ordered W₀.₇₅Mo₀.₂₅Se₃ (space group P4/mmm) by PET-MAD-S 1.6 (machine-learned potential) → elastic constant C44 8.94 GPa
Li₂MgGa (space group P6₃/mmc) by PET-MAD-S 1.6 (machine-learned potential) → elastic constant C44 6.06 GPa, Poisson's ratio from the Hill-averaged bulk and shear moduli 0.308
rock-salt VC (space group Fm-3m) by PBE → elastic constant C44 196.7 GPa, Poisson's ratio from the Hill-averaged bulk and shear moduli 0.216, longitudinal acoustic velocity (polycrystalline average) 10.17 km/s, transverse acoustic velocity v_T in polycrystalline form 6.122 km/s, θ_D from elastic constants 970.3 K; vs lab value: Poisson's ratio = 0.22 (298 K)
TaNbC (space group P-3m1) by MACE-MPA-0 (machine-learned potential) → elastic constant C44 81.85 GPa, Poisson's ratio from the Hill-averaged bulk and shear moduli 0.323, longitudinal acoustic velocity (polycrystalline average) 5.928 km/s, transverse acoustic velocity v_T in polycrystalline form 3.034 km/s, θ_D from elastic constants 420.7 K
Cu (space group Fm-3m) by PBEsol → elastic constant C44 92.62 GPa; vs lab value: C44 = 75.4 GPa (single crystal, 298 K, adiabatic)
Al2CS (space group P3m1) by MACE-MPA-0 (machine-learned potential) → elastic constant C44 34.45 GPa, Poisson's ratio from the Hill-averaged bulk and shear moduli 0.277, longitudinal acoustic velocity (polycrystalline average) 8.335 km/s, transverse acoustic velocity v_T in polycrystalline form 4.629 km/s, θ_D from elastic constants 613.6 K
Zn6S3SeTe2 (space group P3m1) by PET-OMat-S (machine-learned potential) → elastic constant C44 20.27 GPa
Si5C3Ge2 (space group I-4m2) by PET-MAD-S 1.6 (machine-learned potential) → elastic constant C44 114.4 GPa
YMg₂ (space group P6/mmm) by PET-MAD-S 1.6 (machine-learned potential) → elastic constant C44 17.13 GPa, Poisson's ratio from the Hill-averaged bulk and shear moduli 0.230, longitudinal acoustic velocity (polycrystalline average) 4.743 km/s, transverse acoustic velocity v_T in polycrystalline form 2.810 km/s, θ_D from elastic constants 310.9 K
AuCu3-type ScPd₃ by r2SCAN+rVV10 → elastic constant C44 93.49 GPa, Poisson's ratio from the Hill-averaged bulk and shear moduli 0.320, longitudinal acoustic velocity (polycrystalline average) 5.167 km/s, transverse acoustic velocity v_T in polycrystalline form 2.659 km/s, θ_D from elastic constants 354.8 K
alpha-titanium (space group P6₃/mmc) by GFN1-xTB (tight binding) → elastic constant C44 46.84 GPa; vs lab value: C44 = 47 GPa (hexagonal, single crystal, 298 K)
Cs₂AuPCl₆ (space group P4/mmm) by PET-MAD-S 1.6 (machine-learned potential) → elastic constant C44 11.01 GPa
titanium nitride (space group Fm-3m), with the lattice vectors of ScN by PBE+rVV10L → elastic constant C44 131.6 GPa, Poisson's ratio from the Hill-averaged bulk and shear moduli 0.156, longitudinal acoustic velocity (polycrystalline average) 7.587 km/s, transverse acoustic velocity v_T in polycrystalline form 4.845 km/s, θ_D from elastic constants 703.6 K; vs lab value: unstrained TiN (Fm-3m): Poisson's ratio = 0.23 (298 K), longitudinal speed of sound = 9.4 km/s (Brillouin scattering), transverse speed of sound = 5.72 km/s (Brillouin scattering); unstrained TiN (cubic, Fm-3m): C44 = 170 GPa; unstrained TiN (rock-salt (B1), Fm-3m): Debye temperature = 636 K
ordered Ba₀.₅Sr₀.₅O (space group R-3m), with the lattice vectors of BaHgO₂ by PBEsol → elastic constant C44 -64.81 GPa
GeSSe (space group P6₃mc) by PET-OMat-S+D3(BJ) (machine-learned potential) → elastic constant C44 11.60 GPa, Poisson's ratio from the Hill-averaged bulk and shear moduli 0.270
ScInAl2Se6 (space group R3) by MACE-MPA-0 (machine-learned potential) → elastic constant C44 22.29 GPa, Poisson's ratio from the Hill-averaged bulk and shear moduli 0.325, longitudinal acoustic velocity (polycrystalline average) 4.326 km/s, transverse acoustic velocity v_T in polycrystalline form 2.203 km/s, θ_D from elastic constants 258.1 K
ordered Sn₀.₅Ge₀.₅ (space group P3m1) by PBEsol → elastic constant C44 22.90 GPa, Poisson's ratio from the Hill-averaged bulk and shear moduli 0.292, hardness (Vickers, empirical estimate) 3.651 GPa, longitudinal acoustic velocity (polycrystalline average) 3.855 km/s, transverse acoustic velocity v_T in polycrystalline form 2.088 km/s, θ_D from elastic constants 226.7 K
MgLa6Zn (space group P4/mmm) by PET-OMAD-S (machine-learned potential) → elastic constant C44 12.51 GPa
GaInAsN (space group R3m) by PET-MAD-S 1.6 (machine-learned potential) → elastic constant C44 31.52 GPa, Poisson's ratio from the Hill-averaged bulk and shear moduli 0.368, hardness (Vickers, empirical estimate) 3.399 GPa, longitudinal acoustic velocity (polycrystalline average) 4.256 km/s, transverse acoustic velocity v_T in polycrystalline form 1.942 km/s, θ_D from elastic constants 244.2 K
In3Al2As4P (space group R3m) by MACE-MPA-0 (machine-learned potential) → elastic constant C44 21.40 GPa
SnSi7C8 (space group P3m1) by MACE-MPA-0 (machine-learned potential) → elastic constant C44 110.9 GPa
tungsten mononitride (space group P6₃mc) by PET-MAD-S 1.6 (machine-learned potential) → elastic constant C44 57.19 GPa, Poisson's ratio from the Hill-averaged bulk and shear moduli 0.358, longitudinal acoustic velocity (polycrystalline average) 5.169 km/s, transverse acoustic velocity v_T in polycrystalline form 2.428 km/s, θ_D from elastic constants 356.9 K
Zr₃Ge₃N₈ (space group R3) by MACE-MPA-0 (machine-learned potential) → elastic constant C44 38.70 GPa, Poisson's ratio from the Hill-averaged bulk and shear moduli 0.321, longitudinal acoustic velocity (polycrystalline average) 5.613 km/s, transverse acoustic velocity v_T in polycrystalline form 2.884 km/s, θ_D from elastic constants 409.1 K
AuAgSc₂ (space group Fm-3m) by optB88-vdW → elastic constant C44 46.43 GPa, Poisson's ratio from the Hill-averaged bulk and shear moduli 0.343, longitudinal acoustic velocity (polycrystalline average) 4.169 km/s, transverse acoustic velocity v_T in polycrystalline form 2.036 km/s, θ_D from elastic constants 252.3 K
Li2PbSb2O7 (space group I4/mmm) by MACE-MPA-0 (machine-learned potential) → elastic constant C44 75.91 GPa
LaYRh6Ga4 (space group P6/mmm) by PET-OMat-S (machine-learned potential) → elastic constant C44 69.91 GPa, Poisson's ratio from the Hill-averaged bulk and shear moduli 0.281, longitudinal acoustic velocity (polycrystalline average) 5.189 km/s, transverse acoustic velocity v_T in polycrystalline form 2.865 km/s, θ_D from elastic constants 365.6 K
MgCd₂Zn₃O₆ (space group P3m1) by MACE-MPA-0 (machine-learned potential) → elastic constant C44 22.93 GPa, Poisson's ratio from the Hill-averaged bulk and shear moduli 0.376, longitudinal acoustic velocity (polycrystalline average) 5.161 km/s, transverse acoustic velocity v_T in polycrystalline form 2.303 km/s, θ_D from elastic constants 322.6 K
NaBiZr2O6 (space group R3) by MACE-MPA-0 (machine-learned potential) → elastic constant C44 51.26 GPa, Poisson's ratio from the Hill-averaged bulk and shear moduli 0.281, longitudinal acoustic velocity (polycrystalline average) 5.590 km/s, transverse acoustic velocity v_T in polycrystalline form 3.084 km/s, θ_D from elastic constants 422.2 K
Heusler TiRu₂Al (space group Fm-3m) by PBE → elastic constant C44 94.44 GPa, Poisson's ratio from the Hill-averaged bulk and shear moduli 0.306, longitudinal acoustic velocity (polycrystalline average) 6.407 km/s, transverse acoustic velocity v_T in polycrystalline form 3.388 km/s, θ_D from elastic constants 466.6 K
SnSi₅C₆ (space group P3m1) by PET-MAD-S 1.6 (machine-learned potential) → elastic constant C44 125.1 GPa, Poisson's ratio from the Hill-averaged bulk and shear moduli 0.194, hardness (Vickers, empirical estimate) 22.82 GPa, longitudinal acoustic velocity (polycrystalline average) 9.904 km/s, transverse acoustic velocity v_T in polycrystalline form 6.103 km/s, θ_D from elastic constants 893.5 K
ordered SnTe₀.₇₅Se₀.₂₅ (space group R3m) by PET-OMat-S (machine-learned potential) → elastic constant C44 27.29 GPa, Poisson's ratio from the Hill-averaged bulk and shear moduli 0.259, longitudinal acoustic velocity (polycrystalline average) 2.993 km/s, transverse acoustic velocity v_T in polycrystalline form 1.708 km/s, θ_D from elastic constants 177.2 K
BaSrHfPbO₆ (space group P4₂/mmc) by MACE-MPA-0 (machine-learned potential) → elastic constant C44 66.42 GPa